Computed values

formula  system  method  remark  result
gaseous IrFCl2  name: dichlorofluoroiridium  ωB97M-V//ωB97X-D3(BJ)  -  ΔE_relax (anion, neutral geometry → anion geometry) -0.33 eV
gaseous MoOBr  name: bromooxomolybdenum  ωB97M-V//ωB97X-D3(BJ)  a ground state's spin is unsure  ΔE_relax (anion, neutral geometry → anion geometry) -0.04 eV
gaseous ReOF2  name: difluorooxorhenium  ωB97M-V//ωB97X-D3(BJ)  a ground state's spin is unsure; spin-contaminated  ΔE_relax (anion, neutral geometry → anion geometry) -0.28 eV
gaseous TiF4(OH2)  name: aquatetrafluorotitanium  ωB97M-V//ωB97X-D3(BJ)  -  energy of the optimised anion (weakly bound fragments) relative to the anion at the neutral geometry -1.32 eV
gaseous TeO2Br  name: bromodioxotellurium  ωB97M-V//ωB97X-D3(BJ)  -  ΔE_relax (anion, neutral geometry → anion geometry) -0.31 eV
gaseous Zn(OiPr)  name: isopropoxozinc  ωB97M-V//ωB97X-D3(BJ)  -  ΔE_relax (anion, neutral geometry → anion geometry) -0.23 eV
gaseous CBr3I  name: tribromoiodomethane  ωB97M-V//ωB97X-D3(BJ)  -  ΔE_relax (anion, neutral geometry → anion geometry) -0.85 eV
gaseous TaMe2  name: dimethyltantalum  ωB97M-V//ωB97X-D3(BJ)  a ground state's spin is unsure  ΔE_relax (anion, neutral geometry → anion geometry) -0.07 eV